Computed values

compound & symmetry & case & theory & remark & result \\
\hline
Ti$_{5}$Sn$_{3}$ & P6$_{3}$/mcm, no. 193 & Hf$_\text{Ti}$ (15-fold site), 1/20 substitution & HISS & - & DOS within ~0.4 eV of E$_{F}$ 0.445 states/eV per atom \\
CuGe$_{2}$As$_{3}$ & Cc, no. 9 & - & DFT-PBEsol & - & B$_{0}$ 72 GPa \\
TaSe3 & P21/m & sheet, 1 layer & DFT (LDA) & - & work function φ 5.2 eV \\
Ba$_{2}$Au$_{2}$SnAs & P-6m2, no. 187 & Zn$_\text{As}$, 1/4 substitution & r2SCAN+SOC & - & DOS within ~0.4 eV of E$_{F}$ 0.475 states/eV per atom \\
MgCdSeTe & R3m & (11-20) surface, 11.0 Å film & DFT-PBEsol & - & E$_{surf}$ 0.3 J m⁻² \\
Na4Al2Sc2Te3Se5 & Cm & - & revTPSS & doubtful: it includes the strain energy of another functional's geometry & E$_{mix}$ (ref. Na$_{2}$AlScTe$_{4}$ and Na$_{2}$AlScSe$_{4}$, both P2/m) 22.89 meV per atom \\
Ti$_{2}$Ga$_{3}$ & P4/m, no. 83 & (110) face, 17.6 Å thin film & PET-OMat-S (machine-learned potential) & - & E$_{surf}$ 1.8 J m⁻² \\
LaNi3Cu & Imma & - & MS-PBEl & - & DOS within ~0.4 eV of E$_{F}$ 0.861 states/eV per atom \\
VPt$_{3}$ & Pm-3m, no. 221 & Lu$_\text{V}$, 1/8 substitution & DFT-r2SCAN & - & unit-cell edge length a 3.918 Å; average distance from the dopant site to its 12 nearest neighbors 2.830 Å; per-atom volume change ΔV/V$_{0}$ 1.482 % \\
Ca$_{3}$Mg$_{7}$Ag$_{4}$ & C2/m, no. 12 & Zn$_\text{Mg}$ (site 4 of 4), 1/21 substitution & DFT (LDA) & doubtful: it includes the strain energy of another functional's geometry & substitutional energy 0.0 eV \\
BaGaAlTe$_{4}$ & P4/nbm, no. 125 & (100) face, 12.6 Å thin film & r2SCAN+D4 & doubtful: it includes the strain energy of another functional's geometry & E$_{surf}$ 0.3 J m⁻² \\
KBaSb & F-43m, no. 216 & Si$_\text{Sb}$, 1/8 substitution & DFT-r2SCAN & - & total magnetic moment per cell 1 μ_B \\
Rb2P2MnS6 & P21/c & (010) surface, 18.3 Å film & DFT-PBEsol & - & ionization potential 3.9 eV \\
TiMoS$_{2}$Se$_{2}$ & Pm, no. 6 & neutral Ti$_\text{Mo}$ (next to 5 S and 1 Se), periodic cell with 24 atoms & BEEF-vdW & - & DOS within ~0.4 eV of E$_{F}$ 0.434 states/eV per atom \\
Ta$_{5}$W$_{4}$Cu & P4/mmm, no. 123 & (110) face, 4.5 Å thin film & DFT-r2SCAN & - & work function φ 4.7 eV \\
Sr2MgBi2 & Cmc21 & (100) surface, 4.9 Å film & DFT-HSE06 & - & average nearest-neighbor distance 3.018 Å; separation of the film's two opposite outermost atomic planes 3.018 Å; min. internuclear distance 2.872 Å \\